Simulation summary

According to r²SCAN+rVV10, LaScSe3 (space group Pnma) (gap: HSE06, wavelength: 589, thickness: 500) has a computed Kane energy at the minimum direct band gap of 0.35 eV. According to r²SCAN, KTl2BSe3 (space group P21/m) (gap: HSE06, wavelength: 589, thickness: 500) has a computed Kane energy at the minimum direct band gap of 0.02 eV. At the r²SCAN level, La3NS3 (space group Pnma) (gap: G0W0, wavelength: 589, thickness: 500) shows a computed Kane energy at the minimum direct band gap of 0.00 eV. At the r²SCAN+rVV10 level, ordered Cs0.5Na0.5AgTe (space group P-6m2) (gap: HSE06, wavelength: 589, thickness: 500) shows a computed Kane energy at the minimum direct band gap of 0.00 eV. At the r²SCAN level, CsCuSe (cesium copper selenide) (space group P63/mmc) (gap: HSE06, wavelength: 589, thickness: 500) shows a computed Kane energy at the minimum direct band gap of 3.50 eV. At the r²SCAN+rVV10 level, TlPaS3 (thallium protactinium sulfide) (space group Pm-3m) (gap: HSE06, wavelength: 589, thickness: 500) shows a computed Kane energy at the minimum direct band gap of 2.08 eV. According to r²SCAN, CaHfPt2Sb2 (calcium hafnium platinum antimonide) (space group P-4m2) (gap: HSE06, wavelength: 589, thickness: 500) has a computed Kane energy at the minimum direct band gap of 3.50 eV. According to r²SCAN, LaCuOS (lanthanum copper oxysulfide) (space group P4/nmm) (gap: HSE06, wavelength: 589, thickness: 500) has a computed Kane energy at the minimum direct band gap of 0.00 eV.